Calculated properties

[HISS+SOC] YAgSnTe₃ (P2₁/m), (110)-oriented surface, 7.6 Å thick film: ionization potential (IP) = 5.39 eV
[rMS-RPBEl] CdZn₃Se₂Te₂ (P3m1), (112̄0)-oriented surface, 4.2 Å thick film: ionization potential (IP) = 5.74 eV
[SCAN+rVV10] ZrSe₂I₂, Te incorporated on the Se sublattice (site 1 of 2) in a sheet, substitution level 1/12 (remark: doubtful): ionization potential (IP) = 6.04 eV
[HSE06] Li₂RaSiS₄ (I4̄2m), (100)-oriented surface, 9.9 Å thick film: ionization potential (IP) = 6.52 eV